DFT results

Sc₂TaNbO₈ (Pnc2) / DFT (PBEsol) (remark: doubtful) / hole effective mass (harmonic mean over directions) 1.967 m₀
antimony(III) oxide (Sb₂O₃) (Fd-3m), (001)-plane biaxial strain: +1% / rev-vdW-DF2 (remark: doubtful) / hole effective mass (harmonic mean over directions) 2.149 m₀
GaY5N6 (Amm2) / LAK / hole effective mass (harmonic mean over directions) 0.428 m₀
In3GaSe3S (P3m1) / PBE+D2 / hole effective mass (harmonic mean over directions) 0.163 m₀
Na₃LiAl₄O₈ (C2), same cell size and shape as LiCu₃Al₄O₈ / DFT (PBEsol) / hole effective mass (harmonic mean over directions) 2.405 m₀
diopside (CaMgSi2O6) (C2/c), +1% biaxial strain in the (001) plane / DFT (r2SCAN) / hole effective mass (harmonic mean over directions) 2.075 m₀ / strain energy E_s 1.330 meV/atom / mean in-plane stress (negative in compression) 2.307 GPa
SnGeSi₂O₈ (R3m) / DFT (PBE) (remark: doubtful) / hole effective mass (harmonic mean over directions) 2.444 m₀
wurtzite cadmium sulphide (P6₃mc) / DFT (r2SCAN) / hole effective mass (harmonic mean over directions) 0.407 m₀; vs measured: hole mass 0.8 m_e (wurtzite)
InGaAl₂O₆ (Cm), -0.5% uniaxial strain parallel to [100] / DFT (PBE) (remark: doubtful) / hole effective mass (harmonic mean over directions) 4.103 m₀
lithium niobite (LiNbO₂) / DFT (PBEsol) / hole effective mass (harmonic mean over directions) 0.637 m₀
NaBa₄Bi₃O (I4/mcm), +2% uniaxial strain parallel to [001] / DFT (PBEsol) (remark: doubtful: the gap is so narrow that the bands may be inverted) / hole effective mass (harmonic mean over directions) 0.553 m₀
GeSi₂N₄ (Pm), (010)-plane biaxial strain: -0.75% / DFT (PBE) / hole effective mass (harmonic mean over directions) 1.155 m₀ / mean in-plane stress (negative in compression) -3.670 GPa
Pb₂BiTaO₆ (Amm2) / rSCAN / hole effective mass (harmonic mean over directions) 0.634 m₀
Sr₂HfTiO₆ (P4/mmm), (110) biaxial strain, ε_∥ = +4.5%, ε_⊥ = 0 / DFT (PBEsol) (remark: doubtful) / hole effective mass (harmonic mean over directions) 1.359 m₀
ordered Sn₀.₇₅Si₀.₂₅O₂ (P2), +1% uniaxial strain parallel to [100] / DFT (PBE) (remark: doubtful) / hole effective mass (harmonic mean over directions) 2.226 m₀
La₂YLuO₆ (P3m1) / DFT (PBE) (remark: doubtful) / hole effective mass (harmonic mean over directions) 4.180 m₀
ordered InP₀.₈As₀.₂ (R3m), applied [0001]–[1-100] shear of +6.75% / DFT (r2SCAN) / hole effective mass (harmonic mean over directions) 0.138 m₀ / strain energy E_s 10.23 meV/atom / tangential stress 1.835 GPa
CdMnZnS₃ (Imm2), (001)-plane biaxial strain: -0.75% / DFT (PBEsol) (remark: doubtful) / hole effective mass (harmonic mean over directions) 2.550 m₀
delafossite copper tantalum nitride (R-3m), (10-10)-plane biaxial strain: +1.6% / RPBE+U / hole effective mass (harmonic mean over directions) 0.331 m₀
Ga₂Al₃P₃As₂ (Cm), (100) biaxial strain, ε_∥ = -4.5%, ε_⊥ = 0 / DFT (PBE) / hole effective mass (harmonic mean over directions) 0.267 m₀ / strain energy E_s 56.41 meV/atom / mean in-plane stress (negative in compression) -9.958 GPa
In₃ScO₆ (R3) / DFT (PBE) (remark: doubtful) / hole effective mass (harmonic mean over directions) 2.002 m₀
HfTiGe₂O₈ (Pm), +2.4% uniaxial strain parallel to [010] / PW91 (remark: doubtful) / hole effective mass (harmonic mean over directions) 3.619 m₀
YScGaN₃ (P3m1) / DFT-LDA / hole effective mass (harmonic mean over directions) 0.628 m₀
Mg₃CdZn₂O₆ (P3m1), pressure: 7.5 GPa / DFT (PBEsol) / hole effective mass (harmonic mean over directions) 1.129 m₀